Computed values

| Crystal | Case | Theory | Remark | Result |
|---|---|---|---|---|
| Rh adatoms on a Rh(100) slab | 1.16 nm² cell | RPBE//rev-vdW-DF2 | not checked against measurements; at best metastable in rev-vdW-DF2; lies above a mixture of thinner and denser layers in rev-vdW-DF2 | ΔEf per adsorbate at 15.5 nm^-2 vs. Rh(s), mean 0.15 eV |
| an adlayer of atomic Cl on Al/Cu-terminated θ-CuAl2(101) | 1.41 nm² cell | optB88-vdW//rev-vdW-DF2 | not checked against measurements; the surface itself rearranges; at best metastable in rev-vdW-DF2; lies above a mixture of thinner and denser layers in rev-vdW-DF2; may be far too high, as forms that rebuild the surface were set aside | integral formation energy per adsorbate at 10.7 nm⁻², referred to gaseous Cl₂ -2.01 eV |
| Cl-covered NiAl(100) surface with Al termination (atomic Cl adlayer) | 1.0 nm² cell | RPBE//rev-vdW-DF2 | not checked against measurements | integral formation energy per adsorbate at 1.0 nm⁻², referred to gaseous Cl₂ -2.58 eV; integral formation energy per adsorbate at 3.0 nm⁻², referred to gaseous Cl₂ -2.59 eV; integral formation energy per adsorbate at 5.0 nm⁻², referred to gaseous Cl₂ -2.55 eV; integral formation energy per adsorbate at 7.0 nm⁻², referred to gaseous Cl₂ -2.45 eV; integral formation energy per adsorbate at 8.0 nm⁻², referred to gaseous Cl₂ -2.39 eV; integral formation energy per adsorbate at 9.0 nm⁻², referred to gaseous Cl₂ -2.32 eV |
| adlayer of Cp on Al-terminated Ni₂Al₃(101̄1) | 1.93 nm² cell | rev-vdW-DF2 | not checked against measurements | average formation energy per adsorbate at a coverage of 3.6 nm⁻², relative to gas-phase CH₄ and H₂ 4.98 eV; average formation energy per adsorbate at a coverage of 4.1 nm⁻², relative to gas-phase CH₄ and H₂ 5.19 eV; average formation energy per adsorbate at a coverage of 5.2 nm⁻², relative to gas-phase CH₄ and H₂ 5.59 eV |
| adlayer of atomic Cu on Al/Cu-terminated η2-CuAl(001) (axes b < c < a) | 1.23 nm² cell | optB88-vdW//rev-vdW-DF2 | not checked against measurements | ΔEf per adsorbate at 0.8 nm^-2 vs. Cu(s), mean 0.50 eV; ΔEf per adsorbate at 8.1 nm^-2 vs. Cu(s), mean 0.00 eV; ΔEf per adsorbate at 20.3 nm^-2 vs. Cu(s), mean 0.09 eV; ΔEf per adsorbate at 23.5 nm^-2 vs. Cu(s), mean 0.11 eV |
| an adlayer of atomic P on Al/Ru-terminated RuAl(110) | 1.01 nm² cell | optB88-vdW//rev-vdW-DF2 | not checked against measurements; at best metastable in rev-vdW-DF2; a forced packing, past saturation | average formation energy per adsorbate at a coverage of 17.8 nm⁻², relative to gas-phase PH₃ and H₂ -0.57 eV |
| layer of adsorbed C5H7O2 on an Ir(100) slab | 1.19 nm² cell, acac: acetylacetonate | optB88-vdW//rev-vdW-DF2 | not checked against measurements | E_f/adsorbate (mean) at 0.8 per nm², gas references CH₄, H₂O and H₂ 3.51 eV; E_f/adsorbate (mean) at 1.7 per nm², gas references CH₄, H₂O and H₂ 3.37 eV; E_f/adsorbate (mean) at 2.5 per nm², gas references CH₄, H₂O and H₂ 3.81 eV; E_f/adsorbate (mean) at 3.4 per nm², gas references CH₄, H₂O and H₂ 4.08 eV; E_f/adsorbate (mean) at 5.0 per nm², gas references CH₄, H₂O and H₂ 4.85 eV |
| adlayer of atomic Al on Al-terminated D023-ZrAl3(110) | 1.47 nm² cell | rev-vdW-DF2 | not checked against measurements; lies above a mixture of thinner and denser layers in rev-vdW-DF2 | ΔEf per adsorbate at 4.1 nm^-2 vs. Al(s), mean 0.09 eV; ΔEf per adsorbate at 6.1 nm^-2 vs. Al(s), mean 0.08 eV; ΔEf per adsorbate at 8.2 nm^-2 vs. Al(s), mean 0.05 eV; ΔEf per adsorbate at 10.2 nm^-2 vs. Al(s), mean 0.02 eV; ΔEf per adsorbate at 12.2 nm^-2 vs. Al(s), mean 0.01 eV; ΔEf per adsorbate at 14.3 nm^-2 vs. Al(s), mean 0.03 eV |